Computed values

## Hf3Ge3N8 (R3), point defect C(N) (next to 3 Ge), 1 in 16
GGA-PBE results
cell parameter a: 10.25 Å
c: 6.364 Å
mean distance between the dopant and its 3 nearest neighbours: 2.041 Å
relative change in volume per atom: 1.181 %